Simulation summary

At the DFT (r2SCAN) level, MgHf4MoN6 [C2/m] shows a formation enthalpy of -1.64 eV atom⁻¹. According to DFT (r2SCAN), GdGe39SbSe32S7 [P1] has a mass per unit volume of 4.85 g/cm^3, an energy relative to the most stable decomposition products of 97 meV/atom and a cohesive energy E_c of 3.45 eV atom⁻¹. At the DFT (r2SCAN) level, Cu4Pd12S7 [I-43m] shows a formation enthalpy of -0.17 eV atom⁻¹. According to DFT (r2SCAN), Zn3Ta2O8 [C2/c] has a mass per unit volume of 7.16 g/cm^3, an energy relative to the most stable decomposition products of -1 meV/atom and a cohesive energy E_c of 5.75 eV atom⁻¹.